We ran r2SCAN meta-GGA on Ti$_{5}$Ta$_{5}$W$_{2}$ (space group C2/m, no. 12) and found that its density of states within about 0.4 eV of the Fermi level is 1.274 states/eV per atom. We ran SOGGA on a neutral Co-on-Rh antisite defect (Co$_{\mathrm{Rh}}$) in TaRhCoZn (space group I-4m2, no. 119) (32-atom simulation cell) and found that its density of states within about 0.4 eV of the Fermi level is 0.445 states/eV per atom. We ran HSE06 hybrid DFT on Se incorporated on the Br sublattice (Se$_{\mathrm{Br}}$) (site 3 of 4) in Sc$_{7}$CBr$_{12}$ (space group R3, no. 146) (1 in every 24 substituted) (remark: doubtful: the cells may be in different spin or electronic states, so their differences needn't come from the stated change) and found that its substitution energy is 0.26 eV. When the (010) facet of Ga$_{2}$AlPAs$_{2}$ (space group Imm2, no. 44) (17.8 Å thick) is calculated with HSE06 hybrid DFT, the electron affinity is 4.04 eV. When Cu$_{3}$AuAg$_{6}$ (space group C2, no. 5) is calculated with GAM (remark: doubtful: it includes the strain energy of another functional's geometry), the energy of mixing from Au2Ag3 and Cu2Ag3 in the Immm structure is 2.433 meV/atom. When Pt incorporated on the Ni sublattice (Pt$_{\mathrm{Ni}}$) in CoNiAl$_{6}$ (space group P-6m2, no. 187) (1 in every 4 substituted) is calculated with DFT-LDA, the density of states within about 0.4 eV of the Fermi level is 0.356 states/eV per atom. When the (010) surface of CoMnS3 (space group P21/m) (6.5 Å film) is calculated with DFT-LDA (remark: doubtful), the calculated band gap is 0.00 eV. When the (100) surface of Sn6Ru4Ce (space group I-42m) (10.3 Å thin film) is calculated with DFT (PBEsol), the surface energy is 1.86 J/m2. We ran r2SCAN meta-GGA on La$_{4}$BiAsSe$_{2}$ (space group P2/m, no. 10) and found that its lattice constant a is 7.642 Å, its lattice constant b is 4.439 Å and its lattice constant c is 7.737 Å. We ran HISS+SOC on In$_{3}$GaSb$_{4}$ (space group Amm2, no. 38) and found that its hole mass (harmonic mean over directions) is 0.081 m_e. When a neutral O interstitial in TaPO5 (space group P4/nmm) (28-atom cell, from the pure elements) is calculated with HSE06 hybrid DFT (remark: doubtful: it includes the strain energy of another functional's geometry), the defect formation energy is 2.04 eV. We ran r²SCAN+D3(BJ) on an atomically thin sheet of V$_{2}$SnPt$_{2}$Se$_{10}$ (space group Cm, no. 8) (number of layers: 2) and found that its mean distance to the nearest neighbour is 2.503 Å, its height between the outermost atoms is 8.980 Å and its mean spacing of the layers is 5.777 Å. When the (11-20) facet of SrMnF$_{6}$ (space group R-3m, no. 166) (10.7 Å thick) is calculated with HSE06 hybrid DFT, the ionization energy is 10.71 eV. When Ti$_{4}$Au$_{4}$AlIn$_{3}$ (space group Imm2, no. 44) is calculated with HSE06 hybrid DFT, the energy of formation is -0.33 eV/atom. We ran HSE06 hybrid DFT on the (100) facet of Y$_{2}$Pt$_{2}$Bi (space group P4/mbm, no. 127) (7.9 Å thick) (remark: doubtful: it includes the strain energy of another functional's geometry) and found that its surface energy is 1.22 J/m2. We ran HSE03 on a (100) slab of PdAgF$_{4}$ (t$_{film}$ ≈ 11 Å, surface ∥ parent {110}_tet, Br replacing the outermost F) and found that its calculated band gap is 0.00 eV. We ran HSE06 hybrid DFT on the (100) facet of HfNb$_{2}$VC$_{4}$ (space group I4/mmm, no. 139) (8.9 Å thick) and found that its calculated band gap is 0.00 eV. When W substituting for Mo (next to 2 Mo and 6 V) in V3Mo4 (space group R-3) (1 in 16) is calculated with vdW-DF-cx (remark: doubtful: it includes the strain energy of another functional's geometry), the substitution energy is 0.06 eV. We ran DFT-LDA on the (111) surface of Ti3Te (space group Pm-3m) (7.1 Å film) and found that its work function is 3.66 eV. We ran r2SCAN meta-GGA on the (001) surface of Cs2AgCl (space group Cmcm) (9.8 Å film) and found that its electron affinity is 1.56 eV. When a (110) film of MoRu2Al (about 8 Å thick, with Co for the outermost Ru) is calculated with HSE06 hybrid DFT (remark: doubtful), the work function is 4.56 eV. We ran r2SCAN meta-GGA on Cd substituting for Sc in ScSH (space group P-6m2) (1 in 8) (remark: doubtful: the moment doesn't fit the electron count, so bands are partly filled on this k-mesh) and found that its net spin moment of the cell is 0.630 μB and its largest spin moment on one atom is 0.094 μB. When Pb substituting for Mo in Ta3Mo2 (space group I4/mmm) (1 in 10) is calculated with DFT (PBEsol), the substitution energy is 1.84 eV. We ran r²SCAN+rVV10 on Br incorporated on the Te sublattice (Br$_{\mathrm{Te}}$) in NbMoSe$_{2}$Te$_{2}$ (space group P-6m2, no. 187) (1 in every 8 substituted) (remark: doubtful: the cells may differ in a second way, such as a distortion that only some of them made, so their differences needn't come from the stated change) and found that its density of states within about 0.4 eV of the Fermi level is 0.368 states/eV per atom.